DFT results

LC-ωPBE-D3(BJ)/SMD//B3LYP-D4 predicts that the aqueous reaction Si(OH)3(OP(O)(OH)2) + H2O2 → H3PO4 + Si(OH)3(OOH) (undissociated molecules at 1 mol/L in pure water, no explicit solvent) (remark: checked against only a few measurements) has a free-energy change ΔG from reactants to products at 25 °C of 20.6 kJ mol⁻¹. r2SCAN meta-GGA gives a Zn atom (bonded to 4 O; 3.51 Å from the defect) at an O vacancy holding one H (charge -1; as H on metal; the missing O was bonded to 3 In and 2 Zn; nearest metals In at 1.8 Å, Zn at 2.1 Å, In at 2.3 Å, In at 2.8 Å and Zn at 2.9 Å) in amorphous InZnO_x (In/Zn = 1/2) (remark: not checked against measurements; a learned potential made the glass; it may ionize in a larger cell; metals trap two of the electrons, and in HSE06 such forms are almost never as stable as charge +1; without the cell's charged background, about 0.2 eV higher per unit of positive charge; with the core hole its sign may differ) an initial-state contribution to the Zn 1s binding energy shift from the average over Zn atoms in the defect-free film of -0.05 eV and an initial-state zinc 1s core-electron binding energy minus that of the same atom without the defect of 0.14 eV.